Q: What does MACE-MPA-0 (machine-learned potential) give for CdZr3N4 (space group No. 139)?
A: The formation energy per atom is -1.20 eV per atom.

Task: estimate the PBEsol result for V2CGe (space group No. 160).
Answer: C13 145.9 GPa, C33 330.5 GPa, C44 153.5 GPa, directionally averaged bare plasma frequency 4.323 eV, bare in-plane plasma frequency ωp,ab 4.685 eV and unscreened plasma frequency along c 3.487 eV

Task: estimate the PBEsol result for Ca2MoO5 (space group No. 5) (pressure: 6 GPa).
Answer: V/N 13.8 A^3/atom

Task: estimate the DD-RSH-CAM result for Ga2AlP2As (space group No. 119) ((001)-plane biaxial strain: -1.5%).
Answer: calculated minimum direct band gap 2.384 eV

Q: What does PBEsol+DMFT give for CaMnBrCl5 (space group P1)?
A: The largest paramagnetic-state d-shell local moment at long times is 3.271 μB and the maximum instantaneous local moment of a d shell is 3.479 μB.

Task: estimate the rVV10 result for YHTe2 (space group P21/m).
Answer: formation energy per atom -0.77 eV per atom

Task: estimate the HSE06 result for Cd3SnTe4 (space group I-42m).
Answer: formation energy per atom -0.41 eV per atom

Task: estimate the PET-OMat-S (machine-learned potential) result for Rh3NiGa2 (space group No. 164) (applied [0001]–[11-20] shear of +1.5%).
Answer: frequency of the lowest Γ-point optical mode (negative values denote imaginary frequencies) 111.4 1/cm

Task: estimate the PBEsol result for Mo2IrNi (space group No. 123).
Answer: formation energy per atom -0.16 eV per atom

Q: What does EAM (force field) give for Ta4Au (space group No. 87) (remark: doubtful: it relaxed to a cell whose proportions differ from the given one's by over 8%)?
A: The C44 is 71.84 GPa, the Hill-averaged Poisson ratio is 0.347, the longitudinal sound velocity vl (polycrystalline) is 3.803 km s⁻¹, the polycrystalline shear wave velocity is 1.841 km s⁻¹ and the Debye temperature derived from elastic moduli is 233.6 K.

Task: estimate the r2SCAN result for Fr2MoAuI6 (space group No. 225).
Answer: maximum atom-resolved spin moment 2.600 μB

Q: What does HSE06 give for Ag2InAlO2Se2 (space group No. 1)?
A: The calculated VBM–CBM gap is 1.17 eV.